Relaxed structures from a DFT study of Zn at the Σ7 (0001) twist grain boundary in hcp Ru

They can include metastable forms and reference structures, such as a clean host or a free molecule. Learned potentials proposed many of the starting structures, and made any amorphous part.

A periodic cell (Ru251Zn), relaxed in r2SCAN with the first 42 atoms held:
252
Lattice="12.3917 0 0 -6.1959 10.7316 0 0 0 25.8435" pbc="T T T"
Ru 8.261 0 1.094
Ru 2.065 3.577 1.094
Ru -4.131 7.154 1.094
Ru 5.596 0.525 1.155
Ru 2.943 1.006 1.155
Ru 0.365 1.547 1.186
Ru 10.049 2.046 1.155
Ru 7.354 2.487 1.186
Ru 4.674 3.119 1.186
Ru -0.6 4.102 1.155
Ru 9.139 4.584 1.155
Ru 6.561 5.124 1.186
Ru 3.853 5.623 1.155
Ru 1.158 6.065 1.186
Ru -1.523 6.697 1.186
Ru 5.596 7.679 1.155
Ru 2.943 8.161 1.155
Ru 0.365 8.702 1.186
Ru -2.343 9.2 1.155
Ru -5.039 9.642 1.186
Ru 4.674 10.274 1.186
Ru 4.131 0 24.749
Ru 6.796 0.525 24.688
Ru 9.449 1.006 24.688
Ru -0.365 1.547 24.658
Ru 2.343 2.046 24.688
Ru 5.038 2.487 24.658
Ru 7.718 3.119 24.658
Ru -2.065 3.577 24.749
Ru 0.6 4.102 24.688
Ru 3.253 4.584 24.688
Ru 5.831 5.124 24.658
Ru 8.539 5.623 24.688
Ru -1.158 6.065 24.658
Ru 1.522 6.697 24.658
Ru 4.131 7.154 24.749
Ru 6.796 7.679 24.688
Ru -2.943 8.161 24.688
Ru -0.365 8.702 24.658
Ru 2.343 9.2 24.688
Ru 5.038 9.642 24.658
Ru -4.674 10.274 24.658
Ru 4.129 0 3.299
Ru 1.484 0.495 3.255
Ru 11.22 1.041 3.254
Ru 8.563 1.528 3.254
Ru 5.881 2.044 3.255
Ru 3.235 2.551 3.256
Ru 0.59 3.076 3.254
Ru -2.067 3.578 3.308
Ru 7.681 4.071 3.253
Ru 5.024 4.616 3.255
Ru 2.367 5.104 3.256
Ru -0.317 5.621 3.253
Ru -2.961 6.128 3.254
Ru 6.786 6.653 3.256
Ru 4.129 7.155 3.298
Ru 1.484 7.649 3.254
Ru -1.172 8.193 3.255
Ru -3.829 8.682 3.256
Ru 5.881 9.198 3.255
Ru 3.235 9.706 3.256
Ru 0.59 10.231 3.256
Ru 8.259 0 5.363
Ru 5.604 0.509 5.38
Ru 2.952 1.022 5.38
Ru 0.3 1.533 5.4
Ru 10.029 2.045 5.38
Ru 7.373 2.549 5.4
Ru 4.716 3.072 5.391
Ru 2.065 3.576 5.363
Ru -0.591 4.086 5.381
Ru 9.147 4.6 5.381
Ru 6.496 5.109 5.39
Ru 3.834 5.623 5.379
Ru 1.176 6.127 5.39
Ru -1.48 6.648 5.4
Ru -4.131 7.155 5.363
Ru 5.603 7.663 5.38
Ru 2.952 8.176 5.38
Ru 0.301 8.687 5.392
Ru -2.363 9.2 5.38
Ru -5.02 9.704 5.392
Ru 4.717 10.226 5.39
Ru 1.474 0.506 7.534
Ru 11.211 1.028 7.527
Ru 8.554 1.53 7.537
Ru 5.892 2.045 7.534
Ru 3.239 2.554 7.541
Ru 0.589 3.068 7.537
Ru 7.673 4.083 7.527
Ru 5.015 4.604 7.53
Ru 2.36 5.109 7.54
Ru -0.304 5.62 7.526
Ru -2.956 6.133 7.537
Ru 6.783 6.645 7.54
Ru 1.476 7.661 7.53
Ru -1.18 8.181 7.534
Ru -3.836 8.685 7.54
Ru 5.892 9.198 7.529
Ru 3.241 9.708 7.541
Ru 0.588 10.223 7.54
Ru 4.128 0 7.556
Ru 10.323 3.577 7.566
Ru 4.128 7.154 7.557
Ru 8.259 0 9.621
Ru 2.062 3.577 9.621
Ru 8.259 7.153 9.621
Ru 5.6 0.504 9.663
Ru 2.955 1.021 9.663
Ru 0.309 1.534 9.668
Ru 10.02 2.055 9.654
Ru 7.366 2.539 9.668
Ru 4.705 3.08 9.666
Ru -0.598 4.075 9.654
Ru 9.158 4.601 9.654
Ru 6.508 5.115 9.655
Ru 3.831 5.626 9.668
Ru 1.172 6.111 9.654
Ru -1.488 6.656 9.668
Ru 5.6 7.661 9.669
Ru 2.953 8.175 9.668
Ru 0.311 8.691 9.666
Ru -2.367 9.204 9.662
Ru -5.024 9.69 9.666
Ru 4.703 10.235 9.655
Ru 1.519 0.455 11.734
Ru 11.239 1.048 11.743
Ru 5.826 2.03 11.736
Ru 7.673 4.049 11.743
Ru 5.063 4.666 11.732
Ru -0.336 5.636 11.744
Ru 1.504 7.586 11.732
Ru -1.16 8.244 11.734
Ru 5.812 9.21 11.734
Ru 4.128 0 11.827
Ru 8.499 1.513 11.776
Ru 3.229 2.568 11.765
Ru 0.632 3.029 11.776
Ru 2.333 5.105 11.765
Ru -2.945 6.188 11.776
Ru 6.8 6.626 11.764
Ru 4.128 7.155 11.827
Ru -3.845 8.668 11.765
Ru 3.248 9.731 11.764
Ru 0.607 10.225 11.764
Zn 10.323 3.577 11.878
Ru 2.071 3.582 14.022
Ru 8.258 7.156 14.023
Ru 2.07 10.727 14.022
Ru 10.876 0.469 14.127
Ru 1.158 1.096 14.104
Ru 3.858 1.53 14.077
Ru 6.571 2.029 14.103
Ru 9.144 2.56 14.089
Ru -0.591 3.059 14.089
Ru 4.68 4.035 14.106
Ru 7.365 4.659 14.127
Ru -2.35 5.111 14.09
Ru 0.358 5.603 14.125
Ru 2.943 6.151 14.074
Ru 5.596 6.624 14.074
Ru -1.523 7.607 14.105
Ru 1.159 8.241 14.105
Ru 3.862 8.687 14.073
Ru 6.564 9.186 14.105
Ru -3.249 9.726 14.077
Ru -0.599 10.206 14.077
Ru 4.133 0.001 16.218
Ru 6.79 0.502 16.178
Ru 9.434 1.025 16.185
Ru -0.309 1.537 16.183
Ru 2.372 2.05 16.178
Ru 5.028 2.539 16.176
Ru 7.686 3.08 16.183
Ru -2.062 3.578 16.216
Ru 0.596 4.078 16.186
Ru 3.242 4.604 16.178
Ru 5.883 5.112 16.176
Ru 8.568 5.629 16.186
Ru -1.171 6.116 16.183
Ru 1.49 6.661 16.176
Ru 4.134 7.155 16.217
Ru 6.788 7.657 16.178
Ru -2.956 8.181 16.178
Ru -0.311 8.688 16.176
Ru 2.372 9.203 16.178
Ru 5.028 9.691 16.175
Ru -4.707 10.237 16.176
Ru 10.914 0.505 18.309
Ru 1.18 1.027 18.316
Ru 3.837 1.531 18.303
Ru 6.498 2.043 18.316
Ru 9.152 2.556 18.305
Ru -0.592 3.069 18.306
Ru 2.07 3.577 18.289
Ru 4.719 4.082 18.314
Ru 7.374 4.605 18.31
Ru -2.36 5.106 18.306
Ru 0.304 5.621 18.31
Ru 2.956 6.131 18.303
Ru 5.606 6.646 18.303
Ru -4.13 7.158 18.289
Ru -1.478 7.661 18.316
Ru 1.178 8.181 18.314
Ru 3.835 8.685 18.303
Ru 6.499 9.198 18.314
Ru -3.242 9.71 18.303
Ru -0.59 10.221 18.303
Ru 2.065 10.728 18.289
Ru 4.132 0 20.479
Ru 6.788 0.509 20.463
Ru 9.441 1.022 20.465
Ru -0.3 1.533 20.454
Ru 2.364 2.046 20.463
Ru 5.021 2.55 20.453
Ru 7.676 3.072 20.454
Ru -2.064 3.577 20.479
Ru 0.593 4.087 20.464
Ru 3.244 4.601 20.464
Ru 5.896 5.111 20.451
Ru 8.559 5.623 20.464
Ru -1.175 6.127 20.454
Ru 1.48 6.649 20.451
Ru 4.132 7.154 20.48
Ru 6.788 7.663 20.464
Ru -2.951 8.178 20.464
Ru -0.3 8.687 20.453
Ru 2.364 9.2 20.464
Ru 5.02 9.705 20.452
Ru -4.716 10.227 20.453
Ru 8.261 -0.001 22.546
Ru 2.066 3.577 22.546
Ru -4.131 7.154 22.546
Ru 10.906 0.494 22.589
Ru 1.171 1.039 22.589
Ru 3.827 1.526 22.588
Ru 6.51 2.043 22.589
Ru 9.155 2.551 22.589
Ru -0.591 3.076 22.589
Ru 4.711 4.071 22.589
Ru 7.367 4.616 22.589
Ru -2.369 5.104 22.589
Ru 0.315 5.62 22.589
Ru 2.959 6.128 22.588
Ru 5.605 6.653 22.588
Ru -1.486 7.649 22.589
Ru 1.171 8.193 22.589
Ru 3.827 8.681 22.588
Ru 6.51 9.197 22.589
Ru -3.237 9.705 22.588
Ru -0.592 10.23 22.588

A periodic cell (Ru251Zn), relaxed in r2SCAN with the first 42 atoms held:
252
Lattice="12.3917 0 0 -6.1959 10.7316 0 0 0 25.8435" pbc="T T T"
Ru 8.261 0 1.094
Ru 2.065 3.577 1.094
Ru -4.131 7.154 1.094
Ru 5.596 0.525 1.155
Ru 2.943 1.006 1.155
Ru 0.365 1.547 1.186
Ru 10.049 2.046 1.155
Ru 7.354 2.487 1.186
Ru 4.674 3.119 1.186
Ru -0.6 4.102 1.155
Ru 9.139 4.584 1.155
Ru 6.561 5.124 1.186
Ru 3.853 5.623 1.155
Ru 1.158 6.065 1.186
Ru -1.523 6.697 1.186
Ru 5.596 7.679 1.155
Ru 2.943 8.161 1.155
Ru 0.365 8.702 1.186
Ru -2.343 9.2 1.155
Ru -5.039 9.642 1.186
Ru 4.674 10.274 1.186
Ru 4.131 0 24.749
Ru 6.796 0.525 24.688
Ru 9.449 1.006 24.688
Ru -0.365 1.547 24.658
Ru 2.343 2.046 24.688
Ru 5.038 2.487 24.658
Ru 7.718 3.119 24.658
Ru -2.065 3.577 24.749
Ru 0.6 4.102 24.688
Ru 3.253 4.584 24.688
Ru 5.831 5.124 24.658
Ru 8.539 5.623 24.688
Ru -1.158 6.065 24.658
Ru 1.522 6.697 24.658
Ru 4.131 7.154 24.749
Ru 6.796 7.679 24.688
Ru -2.943 8.161 24.688
Ru -0.365 8.702 24.658
Ru 2.343 9.2 24.688
Ru 5.038 9.642 24.658
Ru -4.674 10.274 24.658
Ru 4.133 0.005 3.299
Ru 1.488 0.498 3.254
Ru 11.223 1.044 3.254
Ru 8.567 1.532 3.264
Ru 5.883 2.047 3.252
Ru 3.238 2.555 3.255
Ru 0.595 3.081 3.254
Ru -2.065 3.583 3.3
Ru 7.685 4.077 3.257
Ru 5.027 4.622 3.252
Ru 2.371 5.11 3.255
Ru -0.311 5.626 3.263
Ru -2.957 6.131 3.257
Ru 6.789 6.657 3.263
Ru 4.133 7.159 3.3
Ru 1.489 7.653 3.255
Ru -1.168 8.199 3.253
Ru -3.826 8.687 3.255
Ru 5.883 9.202 3.255
Ru 3.239 9.711 3.257
Ru 0.594 10.235 3.256
Ru 8.268 0.01 5.368
Ru 5.612 0.518 5.38
Ru 2.959 1.032 5.38
Ru 0.31 1.542 5.394
Ru 10.037 2.049 5.38
Ru 7.375 2.553 5.386
Ru 4.724 3.079 5.393
Ru 2.072 3.586 5.363
Ru -0.579 4.094 5.376
Ru 9.156 4.608 5.397
Ru 6.499 5.119 5.389
Ru 3.843 5.631 5.38
Ru 1.182 6.135 5.395
Ru -1.468 6.664 5.383
Ru -4.126 7.167 5.363
Ru 5.613 7.67 5.383
Ru 2.96 8.185 5.381
Ru 0.308 8.697 5.391
Ru -2.356 9.21 5.384
Ru -5.013 9.712 5.392
Ru 4.723 10.235 5.391
Ru 1.488 0.517 7.531
Ru 11.225 1.042 7.528
Ru 8.561 1.546 7.545
Ru 5.902 2.06 7.531
Ru 3.251 2.572 7.544
Ru 0.601 3.083 7.537
Ru -2.058 3.592 7.511
Ru 7.685 4.096 7.493
Ru 5.028 4.619 7.531
Ru 2.374 5.123 7.541
Ru -0.294 5.637 7.532
Ru -2.941 6.146 7.497
Ru 6.795 6.657 7.546
Ru 1.489 7.675 7.529
Ru -1.169 8.199 7.529
Ru -3.825 8.701 7.54
Ru 5.901 9.215 7.53
Ru 3.251 9.723 7.54
Ru 0.599 10.236 7.543
Ru 4.143 0.017 7.56
Ru 4.138 7.168 7.558
Ru 8.272 0.013 9.624
Ru 2.063 3.595 9.622
Ru -4.119 7.176 9.625
Ru 5.624 0.535 9.671
Ru 2.973 1.047 9.663
Ru 0.325 1.554 9.666
Ru 10.035 2.06 9.664
Ru 7.373 2.553 9.683
Ru 4.725 3.101 9.671
Ru -0.571 4.1 9.664
Zn 9.188 4.628 9.664
Ru 6.529 5.133 9.673
Ru 3.859 5.64 9.668
Ru 1.188 6.135 9.664
Ru -1.465 6.687 9.666
Ru 5.611 7.679 9.664
Ru 2.973 8.2 9.665
Ru 0.317 8.696 9.667
Ru -2.354 9.224 9.669
Ru -5.007 9.7 9.666
Ru 4.716 10.274 9.668
Ru 1.537 0.482 11.731
Ru 11.25 1.115 11.74
Ru 5.846 2.056 11.748
Ru 5.061 4.696 11.744
Ru -0.338 5.638 11.726
Ru 1.538 7.633 11.735
Ru -1.138 8.277 11.74
Ru 5.845 9.212 11.734
Ru 4.148 0.025 11.827
Ru 8.556 1.546 11.764
Ru 3.266 2.593 11.771
Ru 0.605 3.078 11.764
Ru 7.773 4.079 11.774
Ru 2.359 5.128 11.761
Ru -2.933 6.199 11.822
Ru 6.8 6.663 11.755
Ru 4.144 7.17 11.831
Ru -3.847 8.708 11.764
Ru 3.268 9.748 11.773
Ru 0.61 10.226 11.767
Ru -2.024 3.583 11.888
Ru 2.056 3.558 14.019
Ru 8.259 7.136 14.015
Ru 2.057 10.71 14.019
Ru 10.854 0.429 14.107
Ru 1.145 1.06 14.11
Ru 3.834 1.514 14.079
Ru 6.548 2.002 14.117
Ru 9.122 2.545 14.087
Ru -0.618 3.022 14.063
Ru 4.656 4.009 14.106
Ru 7.324 4.62 14.111
Ru -2.362 5.085 14.077
Ru 0.346 5.582 14.107
Ru 2.933 6.13 14.08
Ru 5.58 6.601 14.074
Ru -1.544 7.575 14.096
Ru 1.142 8.218 14.109
Ru 3.839 8.669 14.082
Ru 6.544 9.158 14.111
Ru -3.261 9.706 14.08
Ru -0.615 10.181 14.075
Ru 6.776 0.478 16.183
Ru 9.423 1.006 16.18
Ru -0.326 1.512 16.181
Ru 2.355 2.032 16.177
Ru 5.013 2.519 16.178
Ru 7.67 3.061 16.183
Ru 10.317 3.556 16.229
Ru 0.578 4.057 16.179
Ru 3.225 4.585 16.176
Ru 5.867 5.094 16.183
Ru 8.547 5.607 16.178
Ru -1.184 6.093 16.175
Ru 1.472 6.64 16.175
Ru 4.122 7.136 16.221
Ru 6.774 7.633 16.182
Ru -2.969 8.16 16.175
Ru -0.327 8.667 16.178
Ru 2.355 9.185 16.178
Ru 5.015 9.674 16.179
Ru -4.721 10.216 16.176
Ru -2.074 10.713 16.219
Ru 10.904 0.489 18.319
Ru 1.168 1.012 18.314
Ru 3.824 1.516 18.302
Ru 6.487 2.027 18.316
Ru 9.14 2.538 18.307
Ru -0.599 3.051 18.304
Ru 2.056 3.563 18.286
Ru 4.707 4.068 18.315
Ru 7.361 4.59 18.317
Ru -2.372 5.093 18.306
Ru 0.292 5.605 18.318
Ru 2.943 6.117 18.302
Ru 5.595 6.63 18.307
Ru 8.252 7.14 18.285
Ru -1.489 7.644 18.314
Ru 1.167 8.166 18.314
Ru 3.825 8.67 18.304
Ru 6.489 9.183 18.315
Ru -3.251 9.694 18.303
Ru -0.601 10.206 18.304
Ru 2.057 10.716 18.288
Ru 6.782 0.5 20.463
Ru 9.433 1.013 20.463
Ru -0.306 1.523 20.453
Ru 2.356 2.037 20.463
Ru 5.013 2.54 20.453
Ru 7.669 3.062 20.451
Ru 10.321 3.568 20.481
Ru 0.586 4.077 20.462
Ru 3.237 4.591 20.463
Ru 5.888 5.101 20.453
Ru 8.552 5.615 20.463
Ru -1.182 6.117 20.451
Ru 1.473 6.64 20.452
Ru 4.125 7.145 20.48
Ru 6.782 7.654 20.463
Ru -2.958 8.168 20.463
Ru -0.307 8.678 20.453
Ru 2.356 9.191 20.463
Ru 5.013 9.694 20.454
Ru -4.722 10.216 20.452
Ru -2.071 10.722 20.48
Ru 2.062 3.572 22.547
Ru 8.258 7.148 22.546
Ru 2.062 10.726 22.546
Ru 10.903 0.49 22.59
Ru 1.168 1.034 22.59
Ru 3.824 1.521 22.588
Ru 6.508 2.038 22.59
Ru 9.152 2.546 22.588
Ru -0.595 3.071 22.587
Ru 4.707 4.067 22.589
Ru 7.364 4.611 22.59
Ru -2.371 5.099 22.587
Ru 0.311 5.615 22.59
Ru 2.956 6.123 22.588
Ru 5.601 6.648 22.588
Ru -1.489 7.644 22.589
Ru 1.167 8.188 22.589
Ru 3.824 8.676 22.588
Ru 6.507 9.193 22.589
Ru -3.24 9.7 22.589
Ru -0.595 10.226 22.587

A periodic cell (Ru251Zn), relaxed in r2SCAN with the first 42 atoms held:
252
Lattice="12.3917 0 0 -6.1959 10.7316 0 0 0 25.8435" pbc="T T T"
Ru 8.261 0 1.094
Ru 2.065 3.577 1.094
Ru -4.131 7.154 1.094
Ru 5.596 0.525 1.155
Ru 2.943 1.006 1.155
Ru 0.365 1.547 1.186
Ru 10.049 2.046 1.155
Ru 7.354 2.487 1.186
Ru 4.674 3.119 1.186
Ru -0.6 4.102 1.155
Ru 9.139 4.584 1.155
Ru 6.561 5.124 1.186
Ru 3.853 5.623 1.155
Ru 1.158 6.065 1.186
Ru -1.523 6.697 1.186
Ru 5.596 7.679 1.155
Ru 2.943 8.161 1.155
Ru 0.365 8.702 1.186
Ru -2.343 9.2 1.155
Ru -5.039 9.642 1.186
Ru 4.674 10.274 1.186
Ru 4.131 0 24.749
Ru 6.796 0.525 24.688
Ru 9.449 1.006 24.688
Ru -0.365 1.547 24.658
Ru 2.343 2.046 24.688
Ru 5.038 2.487 24.658
Ru 7.718 3.119 24.658
Ru -2.065 3.577 24.749
Ru 0.6 4.102 24.688
Ru 3.253 4.584 24.688
Ru 5.831 5.124 24.658
Ru 8.539 5.623 24.688
Ru -1.158 6.065 24.658
Ru 1.522 6.697 24.658
Ru 4.131 7.154 24.749
Ru 6.796 7.679 24.688
Ru -2.943 8.161 24.688
Ru -0.365 8.702 24.658
Ru 2.343 9.2 24.688
Ru 5.038 9.642 24.658
Ru -4.674 10.274 24.658
Ru 4.134 0.01 3.305
Ru 1.488 0.501 3.254
Ru 11.223 1.047 3.254
Ru 8.567 1.536 3.254
Ru 5.883 2.051 3.256
Ru 3.239 2.559 3.258
Ru 0.593 3.084 3.255
Ru -2.063 3.586 3.299
Ru 7.684 4.08 3.261
Ru 5.026 4.623 3.256
Ru 2.37 5.113 3.263
Ru -0.312 5.628 3.254
Ru -2.958 6.136 3.257
Ru 6.791 6.662 3.254
Ru 4.132 7.163 3.297
Ru 1.488 7.656 3.255
Ru -1.169 8.201 3.256
Ru -3.825 8.69 3.256
Ru 5.883 9.206 3.255
Ru 3.238 9.714 3.256
Ru 0.593 10.237 3.255
Ru 8.268 0.015 5.365
Ru 5.613 0.52 5.379
Ru 2.955 1.034 5.379
Ru 0.307 1.547 5.395
Ru 10.036 2.061 5.38
Ru 7.383 2.563 5.388
Ru 4.722 3.086 5.404
Ru 2.066 3.593 5.362
Ru -0.585 4.101 5.38
Ru 9.153 4.614 5.383
Ru 6.509 5.131 5.387
Ru 3.837 5.643 5.377
Ru 1.183 6.139 5.396
Ru -1.473 6.665 5.39
Ru -4.125 7.169 5.364
Ru 5.61 7.679 5.383
Ru 2.959 8.191 5.38
Ru 0.308 8.704 5.393
Ru -2.355 9.217 5.385
Ru -5.012 9.718 5.393
Ru 4.723 10.242 5.391
Ru 1.486 0.532 7.53
Ru 11.22 1.054 7.533
Ru 8.565 1.556 7.54
Ru 5.904 2.067 7.49
Ru 3.249 2.576 7.499
Ru 0.597 3.092 7.542
Ru 7.682 4.105 7.534
Ru 5.025 4.63 7.489
Ru 2.372 5.132 7.546
Ru -0.294 5.647 7.529
Ru -2.942 6.157 7.538
Ru 6.795 6.671 7.54
Ru 1.484 7.687 7.532
Ru -1.168 8.206 7.53
Ru -3.825 8.708 7.542
Ru 5.905 9.225 7.532
Ru 3.251 9.731 7.542
Ru 0.597 10.249 7.543
Ru 4.14 0.025 7.565
Ru -2.055 3.601 7.559
Ru 4.138 7.175 7.558
Ru 8.271 0.031 9.624
Zn 4.722 3.14 9.639
Ru 2.072 3.609 9.631
Ru -4.123 7.175 9.62
Ru 5.616 0.531 9.683
Ru 2.974 1.052 9.668
Ru 0.325 1.566 9.672
Ru 10.018 2.081 9.668
Ru 7.383 2.576 9.675
Ru -0.567 4.108 9.667
Ru 9.174 4.638 9.659
Ru 6.532 5.15 9.674
Ru 3.834 5.663 9.682
Ru 1.181 6.149 9.667
Ru -1.473 6.692 9.666
Ru 5.614 7.693 9.667
Ru 2.978 8.203 9.66
Ru 0.319 8.739 9.67
Ru -2.353 9.232 9.667
Ru -5.002 9.74 9.666
Ru 4.721 10.271 9.664
Ru 1.539 0.505 11.739
Ru 11.239 1.13 11.741
Ru 7.742 4.084 11.729
Ru -0.343 5.649 11.739
Ru 1.527 7.665 11.729
Ru -1.145 8.287 11.744
Ru 5.854 9.235 11.732
Ru 4.142 0.019 11.83
Ru 8.549 1.564 11.767
Ru 5.812 2.127 11.768
Ru 3.29 2.64 11.815
Ru 0.603 3.092 11.768
Ru -2.047 3.606 11.827
Ru 5.085 4.778 11.812
Ru 2.341 5.142 11.763
Ru -2.924 6.189 11.774
Ru 6.818 6.684 11.753
Ru 4.139 7.201 11.824
Ru -3.836 8.722 11.762
Ru 3.27 9.763 11.771
Ru 0.604 10.247 11.772
Ru 2.059 3.539 14.008
Ru 5.564 6.567 14.043
Ru 8.263 7.123 14.02
Ru 2.065 10.698 14.015
Ru 10.86 0.418 14.104
Ru 1.14 1.043 14.114
Ru 3.827 1.485 14.094
Ru 6.554 1.969 14.097
Ru 9.134 2.541 14.084
Ru -0.619 3.014 14.075
Ru 4.635 3.96 14.096
Ru 7.343 4.615 14.111
Ru -2.364 5.082 14.079
Ru 0.35 5.567 14.117
Ru 2.929 6.12 14.089
Ru -1.536 7.57 14.104
Ru 1.147 8.197 14.114
Ru 3.84 8.658 14.078
Ru 6.542 9.14 14.111
Ru -3.262 9.686 14.087
Ru -0.617 10.167 14.079
Ru 6.778 0.463 16.185
Ru 9.424 0.995 16.176
Ru -0.325 1.504 16.182
Ru 2.352 2.022 16.182
Ru 5.018 2.502 16.177
Ru 7.67 3.047 16.173
Ru 10.317 3.547 16.22
Ru 0.578 4.046 16.188
Ru 3.228 4.571 16.174
Ru 5.867 5.074 16.176
Ru 8.548 5.598 16.177
Ru -1.182 6.084 16.179
Ru 1.474 6.627 16.181
Ru 4.126 7.121 16.213
Ru 6.774 7.618 16.177
Ru -2.968 8.147 16.177
Ru -0.324 8.656 16.183
Ru 2.357 9.175 16.177
Ru 5.016 9.66 16.177
Ru -4.722 10.202 16.177
Ru -2.073 10.698 16.225
Ru 10.904 0.481 18.314
Ru 1.167 1.002 18.315
Ru 3.824 1.506 18.303
Ru 6.489 2.017 18.315
Ru 9.139 2.53 18.303
Ru -0.601 3.043 18.306
Ru 2.057 3.554 18.287
Ru 4.708 4.056 18.314
Ru 7.362 4.579 18.315
Ru -2.373 5.085 18.302
Ru 0.292 5.596 18.317
Ru 2.945 6.108 18.308
Ru 5.596 6.618 18.301
Ru 8.252 7.13 18.287
Ru -1.488 7.635 18.316
Ru 1.168 8.157 18.316
Ru 3.826 8.659 18.302
Ru 6.488 9.171 18.313
Ru -3.252 9.684 18.305
Ru -0.599 10.196 18.308
Ru 2.058 10.707 18.288
Ru 7.671 3.057 20.449
Ru 6.783 0.494 20.464
Ru 9.434 1.007 20.463
Ru -0.307 1.517 20.453
Ru 2.357 2.031 20.463
Ru 5.013 2.534 20.453
Ru 10.321 3.562 20.48
Ru 0.586 4.071 20.464
Ru 3.238 4.584 20.462
Ru 5.889 5.094 20.454
Ru 8.552 5.608 20.462
Ru -1.183 6.111 20.453
Ru 1.474 6.634 20.451
Ru 4.126 7.139 20.478
Ru 6.781 7.648 20.463
Ru -2.958 8.162 20.464
Ru -0.307 8.671 20.454
Ru 2.357 9.185 20.463
Ru 5.014 9.688 20.451
Ru -4.722 10.211 20.453
Ru -2.071 10.716 20.48
Ru 2.062 3.569 22.545
Ru 8.258 7.146 22.546
Ru 2.062 10.723 22.546
Ru 10.903 0.486 22.589
Ru 1.168 1.031 22.59
Ru 3.824 1.518 22.588
Ru 6.507 2.035 22.588
Ru 9.151 2.543 22.589
Ru -0.595 3.068 22.588
Ru 4.707 4.064 22.589
Ru 7.364 4.609 22.59
Ru -2.372 5.096 22.588
Ru 0.311 5.612 22.589
Ru 2.956 6.12 22.589
Ru 5.601 6.645 22.585
Ru -1.489 7.641 22.59
Ru 1.168 8.185 22.589
Ru 3.824 8.672 22.588
Ru 6.507 9.19 22.589
Ru -3.24 9.697 22.589
Ru -0.594 10.223 22.587
